Computed values

ordered In0.5Al1.5O3 [No. 6] by PBEsol → average of the 4 shortest interatomic distances from the In site 2.030 angstrom
In5P2As3 [Cm] by PBEsol → average of the 4 shortest interatomic distances from the In site 2.601 angstrom